Calculated properties

With r²SCAN, we obtain for interstitial H near the interface of Si4O5N2 on Si(001) (8.2 Å into the Si from interface 2, bonded to 2 Si at charge +1, bonded to 1 Si at charge -1) (remark: one site in one model; shallow levels aren't counted) a charge state of lowest formation energy with E_F at the silicon valence band edge of 1 e and a thermodynamically stable charge state for E_F at the Si CBM of -1 e.

With r²SCAN, we obtain for a regular Si-Si bond with added H near the interface of nitrided SiO2 on Si(001) (1.2 Å deep in Si, measured from interface 1) (remark: one site in one model; shallow levels aren't counted; the defect moves or rebonds away from this site) a charge state of lowest formation energy with E_F at the silicon valence band edge of 1 e and a thermodynamically stable charge state for E_F at the Si CBM of -1 e.

Calculations on H interstitial near the interfaces of HfO₂ on SiO₂ on Si(001) (d = 1.0 Å into Si from interface 1, upper SiO₂/Si(001) face, 2-fold Si coordination for q = +1, 1-fold for q = -1) with HISS (remark: one site in one model; shallow levels aren't counted; probably a metastable form; its depth differs with its charge) yield a charge state of lowest formation energy with E_F at the silicon valence band edge of 1 e and a thermodynamically stable charge state for E_F at the Si CBM of -1 e.